Computed values

HSE06 run on interstitial O near the interface of SiO2 on 4H-SiC(11-20), 1.7 Å into the amorphous SiO2 from interface 1, bonded to 1 O + 1 Si at charge 0, bonded to 2 Si at charge -2 (remark: one site in one model) finished: net spin moment (charge state 0) = 0.00 μB, length of the O atom's shortest bond, to O (charge state 0) = 1.451 Å, intrinsic atomic orbital (IAO) charge of the O atom (charge state 0) = -0.50 e